Q: What does DFT (PBEsol) give for substitutional arsenic on the oxygen site in antiperovskite SnBa₃O (1/8 substitution) (remark: doubtful)?
A: The energy of substitution is 5.25 eV.

Q: What does BEEF-vdW give for substitutional bismuth on the sulfur site in 2H-niobium(IV) sulfide (1/16 substitution)?
A: The energy of substitution is 1.85 eV.

Task: estimate the hybrid DFT (HSE06) result for substitutional phosphorus on the sulfur site in TiAg₂MgS₄ (space group No. 82) (1/16 substitution).
Answer: energy of substitution 2.54 eV

Q: What does DFT (PBEsol) give for substitutional antimony on the tin site (5-fold site) in Sn₂Rh₂Sr (space group No. 67) (1/12 substitution)?
A: The energy of substitution is -0.26 eV.

Task: estimate the PET-OMat-S (machine-learned potential) result for Re substituting for Hg in beta-HgS (space group F-43m) (1 in 16).
Answer: energy of substitution 1.79 eV

Task: estimate the hybrid DFT (HSE06) result for substitutional tin on the thallium site in TlNaRb₂F₆ (space group No. 225) (1/4 substitution) (remark: doubtful: it includes the strain energy of another functional's geometry).
Answer: energy of substitution -1.60 eV

Q: What does DFT (PBEsol) give for Ge substituting for Al in Sr3TaAl2O9 (space group P-3m1) (1 in 6)?
A: The energy of substitution is 1.78 eV.

Task: estimate the DFT (PBEsol) result for substitutional bismuth on the hafnium site in orthorhombic strontium hafnium oxide (space group No. 62) (1/8 substitution) (remark: doubtful).
Answer: energy of substitution 8.37 eV

Task: estimate the DFT (PBEsol) result for substitutional chlorine on the tellurium site (5-fold site) in Sc₃Te₄ (space group No. 65) (1/16 substitution).
Answer: energy of substitution -0.26 eV

Q: What does DFT (PBEsol) give for substitutional selenium on the antimony site (site 1 of 3) in ordered Ga₀.₈Al₀.₂Sb (space group No. 119) (1/15 substitution)?
A: The energy of substitution is -0.11 eV.

Task: estimate the PET-OMat-S (machine-learned potential) result for substitutional phosphorus on the selenium site (site 1 of 2) in AlLa₅Se₈ (space group No. 82) (1/16 substitution).
Answer: energy of substitution 1.13 eV

Q: What does DFT (r2SCAN) give for Ga substituting for Si in Co2HfSi2 (space group I4/mmm) (1 in 10)?
A: The energy of substitution is 1.16 eV.

Q: What does DFT (r2SCAN) give for V substituting for Nb (site 1 of 2) in monoclinic Nb6C5 (space group C2/m) (1 in 18)?
A: The energy of substitution is 0.51 eV.

Q: What does PET-MAD-S 1.6 (machine-learned potential) give for substitutional gallium on the cadmium site in Zn₃CdSe₃Te (space group No. 160) (1/4 substitution)?
A: The energy of substitution is 0.47 eV.

Task: estimate the DFT (PBEsol) result for substitutional lead on the aluminum site (site 1 of 2) in CaAl₂O₄ (calcium monoaluminate) (space group No. 11) (1/8 substitution).
Answer: energy of substitution 7.77 eV

Q: What does DFT (PBEsol) give for substitutional silicon on the gallium site (9-fold site) in Ga₁₂PdGd₄ (space group No. 229) (1/24 substitution) (remark: doubtful)?
A: The energy of substitution is 0.20 eV.

Q: What does DFT (PBEsol) give for substitutional phosphorus on the nitrogen site (site 2 of 3) in AlGa₂N₃ (space group No. 9) (1/24 substitution)?
A: The energy of substitution is 2.76 eV.

Q: What does PET-OMat-S (machine-learned potential) give for substitutional germanium on the silicon site (next to 2 Hf, 2 Mo and 2 Pt) in Pt₄MoHfSi₆ (space group No. 6) (1/12 substitution)?
A: The energy of substitution is 0.46 eV.

Task: estimate the r2SCAN+rVV10 result for substitutional cadmium on the manganese site in Cu3Au-type Ni₃Mn (1/8 substitution).
Answer: energy of substitution 1.64 eV

Q: What does DFT (r2SCAN) give for Sb substituting for Cr (14-fold site) in Cr (space group Pm-3n) (1 in 32)?
A: The energy of substitution is 1.45 eV.

Q: What does DFT (r2SCAN) give for Ge substituting for Ga in Zr2InGa2 (space group P4/mbm) (1 in 12)?
A: The energy of substitution is 0.14 eV.

Task: estimate the DFT (PBEsol) result for substitutional sulfur on the selenium site (site 3 of 4) in Pb₂MgSe₃ (space group No. 164) (1/18 substitution).
Answer: energy of substitution -0.08 eV

Task: estimate the AM05 result for substitutional arsenic on the silicon site (site 7 of 7) in GeSi₁₃ (space group No. 8) (1/65 substitution) (remark: doubtful: it includes the strain energy of another functional's geometry).
Answer: energy of substitution 0.40 eV

Q: What does SG4 give for substitutional tantalum on the tungsten site in Al₅W (space group No. 15) (1/6 substitution) (remark: doubtful: it includes the strain energy of another functional's geometry)?
A: The energy of substitution is -0.41 eV.

Q: What does MACE-MPA-0 (machine-learned potential) give for substitutional manganese on the nickel site in GaNiZr₄ (space group No. 97) (1/4 substitution)?
A: The energy of substitution is 0.92 eV.

Task: estimate the hybrid DFT (HSE06) result for substitutional tantalum on the zirconium site in HgZr (space group No. 123) (1/16 substitution).
Answer: energy of substitution 1.11 eV

Task: estimate the DFT-LDA result for substitutional bromine on the tellurium site (6-fold site) in Bi₃Te₂S (space group No. 164) (1/12 substitution) (remark: doubtful: it includes the strain energy of another functional's geometry).
Answer: energy of substitution -0.55 eV

Task: estimate the r2SCAN+SOC result for Al substituting for In (site 2 of 5) in In5GaP4Sb2 (space group Cm) (1 in 15).
Answer: energy of substitution -0.49 eV

Task: estimate the DFT (PBEsol) result for substitutional gallium on the silicon site (8-fold site) in Rh₆LaSi₄ (space group No. 187) (1/12 substitution).
Answer: energy of substitution 0.83 eV

Q: What does MACE-MPA-0 (machine-learned potential) give for substitutional rhodium on the zinc site in ZnTe (zinc telluride) (1/16 substitution)?
A: The energy of substitution is 1.36 eV.

Q: What does DFT (PBEsol) give for substitutional vanadium on the molybdenum site in β-molybdenum digermanide (1/9 substitution)?
A: The energy of substitution is 0.04 eV.

Task: estimate the DFT (r2SCAN) result for substitutional magnesium on the indium site (site 8 of 8) in In₈PAs₃Sb₄ (space group No. 25) (1/16 substitution) (remark: doubtful).
Answer: energy of substitution 0.08 eV